compound  space group  case  functional  remark  result
Pt6Cu5Ge  Cmmm  (010) surface  r2SCAN meta-GGA  -  surface energy per unit area 1.8 J/m^2
trigonal HfTe₂ (0001) grown on cubic ZnS (110)  -  -  r2SCAN+rVV10  this method failed a lab check: work of separation  work of separation 0.216 J/m^2
Pna21 LiB3O5(100) on I-42d CuInSe2(101)  -  -  r2SCAN+rVV10  -  work of separation 0.545 J/m^2; shortest film–substrate distance 2.22 Å; interface dipole -1.24 eV
GaN/Al₀.₁₂₅Ga₀.₈₇₅N heterostructure, coherently strained to (10−10)-oriented Al₀.₅Ga₀.₅N  -  -  HSE06 with spin–orbit coupling  this method failed a lab check: barrier for holes  valence-band edge of GaN above that of Al₀.₁₂₅Ga₀.₈₇₅N 0.118 eV
HfS₂/Mo₀.₂₅W₀.₇₅S₂ bilayer  -  -  r2SCAN+rVV10  -  binding energy per unit area 15.9 meV/Å^2; interlayer distance 3.33 Å; interface dipole 0.0380 eV
AlInTe₃  Cc  -  HSE06 hybrid DFT  -  calculated electronic band gap 1.6 eV
tetragonal CuAl₂ (101) grown on orthorhombic TiSi (210)  -  -  r2SCAN+rVV10  -  work of separation 2.50 J/m^2; shortest film–substrate distance 2.35 Å; contact potential difference (CPD) 0.101 eV
Pnma Ru2Si(001) on Cc Cu2SiSe3(010)  -  -  r2SCAN+rVV10  this method failed a lab check: work of separation  work of separation 2.18 J/m^2
GaS monolayer on a 1T-TaSe₂ electrode  -  -  r2SCAN+rVV10 with HSE06 band edges  this method failed a lab check: a barrier's change between two contacts, against spectra  barrier height ΦBn 1.41 eV; barrier height ΦBp 1.86 eV
rhombohedral RbLuS₂ (0001)/orthorhombic Ag₃PSe₄ (010) heterostructure  -  -  r2SCAN+rVV10 with HSE06 band edges  -  valence-band edge of RbLuS₂ above that of Ag₃PSe₄ 1.22 eV; conduction-band edge of RbLuS₂ above that of Ag₃PSe₄ 3.12 eV
tetragonal NbP (001) grown on tetragonal HfO₂ (001)  -  -  r2SCAN+rVV10  -  shortest film–substrate distance 2.05 Å; interface dipole -0.000949 eV
trigonal TiSe₂ (0001) grown on tetragonal AlInAs₂ (100) [zincblende (110)]  -  -  r2SCAN+rVV10  -  shortest film–substrate distance 3.25 Å; interface dipole 0.255 eV
CHfZr  Imma  -  r2SCAN meta-GGA  -  heat of formation -0.8 eV per atom
fcc Pt (110) grown on orthorhombic Bi₂SiO₅ (110)  -  -  r2SCAN+rVV10  -  shortest film–substrate distance 2.12 Å; interface dipole 1.53 eV
interface between Ni (111) and Al-terminated γ-LiAlO2-type LiAlO₂ (101)  -  -  r2SCAN+rVV10 with HSE06 band edges  -  barrier height ΦBn 3.27 eV
bcc V (110) grown on tetragonal CuInSe₂ (110)  -  -  r2SCAN+rVV10  -  shortest film–substrate distance 2.46 Å; interface dipole 0.802 eV
Fm-3m NbN(100) on F-43m InAs(100)  -  -  r2SCAN+rVV10  -  shortest film–substrate distance 2.49 Å; interface dipole -0.969 eV
Fm-3m ScS(100) on Cmc21 Bi2SiO5(110)  -  -  r2SCAN+rVV10  -  shortest film–substrate distance 1.87 Å; interface dipole 0.232 eV
In0.625Ga0.375As/In0.4375Al0.5625As0.75Sb0.25 on In0.5Al0.5As(001)  -  -  HSE06 with spin–orbit coupling  -  conduction-band edge of In₀.₄₃₇₅Al₀.₅₆₂₅As₀.₇₅Sb₀.₂₅ above that of In₀.₆₂₅Ga₀.₃₇₅As 0.735 eV; valence-band edge of In₀.₆₂₅Ga₀.₃₇₅As above that of In₀.₄₃₇₅Al₀.₅₆₂₅As₀.₇₅Sb₀.₂₅ -0.0252 eV; calculated bandgap of In₀.₆₂₅Ga₀.₃₇₅As 0.540 eV; calculated bandgap of In₀.₄₃₇₅Al₀.₅₆₂₅As₀.₇₅Sb₀.₂₅ 1.25 eV
tetragonal Zn₃P₂ (100)/cubic K₂SiF₆ (110) heterostructure  -  -  r2SCAN+rVV10 with HSE06 band edges  -  valence-band edge of Zn₃P₂ above that of K₂SiF₆ 6.33 eV; conduction-band edge of Zn₃P₂ above that of K₂SiF₆ -2.70 eV
rhombohedral Bi₂Te₃ (0001)/orthorhombic Cs₂S₃ (110) heterostructure  -  -  r2SCAN+rVV10 with HSE06 band edges  -  valence-band edge of Bi₂Te₃ above that of Cs₂S₃ -0.178 eV; conduction-band edge of Bi₂Te₃ above that of Cs₂S₃ -2.33 eV
Hg0.5Mg0.5S0.4375Te0.5625/CdSe0.1875Te0.8125 on Zn0.25Mg0.75Te(001)  -  -  HSE06 with spin–orbit coupling  -  conduction-band edge of CdSe₀.₁₈₇₅Te₀.₈₁₂₅ above that of Hg₀.₅Mg₀.₅S₀.₄₃₇₅Te₀.₅₆₂₅ 0.290 eV; valence-band edge of Hg₀.₅Mg₀.₅S₀.₄₃₇₅Te₀.₅₆₂₅ above that of CdSe₀.₁₈₇₅Te₀.₈₁₂₅ -0.278 eV; calculated bandgap of Hg₀.₅Mg₀.₅S₀.₄₃₇₅Te₀.₅₆₂₅ 1.14 eV; calculated bandgap of CdSe₀.₁₈₇₅Te₀.₈₁₂₅ 1.16 eV
oP₁₀-CrB₄ (001) grown on cubic LaTe (100)  -  -  r2SCAN+rVV10  -  work of separation 2.08 J/m^2; shortest film–substrate distance 2.67 Å; contact potential difference (CPD) 1.84 eV
tetragonal TaO₂ (100) grown on cubic VH₂ (111)  -  -  r2SCAN+rVV10  -  work of separation 1.78 J/m^2; shortest film–substrate distance 1.83 Å; contact potential difference (CPD) -0.353 eV
cubic TaC (100) grown on 1T'-MoTe₂ (001)  -  -  r2SCAN+rVV10  -  work of separation 0.930 J/m^2; shortest film–substrate distance 2.86 Å; contact potential difference (CPD) -1.12 eV
Fm-3m YH2(111) on Pnma SnS(100)  -  -  r2SCAN+rVV10  this method failed a lab check: work of separation  work of separation 0.547 J/m^2
fcc Pd (100) grown on olivine-type BeAl₂O₄ (100)  -  -  r2SCAN+rVV10  this method failed a lab check: work of separation  work of separation 1.79 J/m^2
Mo₀.₂₅W₀.₇₅Te₂/HfS₂ bilayer  -  -  r2SCAN+rVV10  unreliable, as it has next to no gap  binding energy per unit area 15.8 meV/Å^2; interlayer distance 3.59 Å; interface dipole -0.166 eV
Fm-3m Rh(100) on P-43m Cu3VS4(100), fit 2  -  -  r2SCAN+rVV10  this method failed a lab check: work of separation  work of separation 2.13 J/m^2
P-421m BaSe3(101) on P-6m2 InSe(0001), fit 2  -  -  r2SCAN+rVV10 with HSE06 band edges  -  valence-band edge of BaSe₃ above that of InSe 0.462 eV; conduction-band edge of BaSe₃ above that of InSe 1.22 eV
β-PbF₂ (111) grown on hexagonal MoS₂ (0001)  -  -  r2SCAN+rVV10  -  work of separation 0.301 J/m^2; shortest film–substrate distance 3.04 Å; interface dipole 0.185 eV
cubic C (100)/monoclinic BiVO₄ (11-1) heterostructure, coincidence cell 3  -  -  r2SCAN+rVV10 with HSE06 band edges  -  valence-band edge of C above that of BiVO₄ 1.27 eV; conduction-band edge of C above that of BiVO₄ 3.44 eV